Simulation summary

r2SCAN predicts that InMg$_3$Pd (C2/m, monoclinic) has a volume of 21 Å³ per atom.
r2SCAN gives B$_2$GaInNb$_4$ (P$\bar{6}$m2, hexagonal) a volume of 16 Å³ per atom.